At the r²SCAN level, the Σ5 (310)[001] symmetric tilt coincidence-site-lattice boundary in CsCl-type RhAl with Co occupying the Al site (solute on the Al site 1.9 Å away from the interface plane, boundary area of 0.84 nm² per solute atom) (remark: not checked against measurements) shows an E_seg relative to a substitutional site in bulk RhAl (negative if bound) of 0.24 eV.